Simulation summary

OH-terminated amorphous SiO<sub>2</sub> (4.1 OH nm⁻²), reaction O-H* + HfCpCl3 → O-HfCl3* + CpH (HfCpCl3 = trichloro(cyclopentadienyl)hafnium) at a full inhibitor layer of bis(dimethylamino)dimethylsilane (bound by SiMe2(NMe2)2 + H* → SiC4H12N* + C2H7N; 2.1 per nm²), less one molecule per cell,, 1.45 nm² surface unit cell, gas-phase pressure of 10 Pa | transition-state theory on ωB97M-V//r2SCAN+rVV10 (remark: not checked against measurements; one patch of a glass that a learned potential made; the reference layer relaxed to a lower form; the slab has a lower form; with estimated vibrations) | log10 of the surface reaction rate constant relative to the adsorbed state, k in s⁻¹, T = 250 °C: -3.9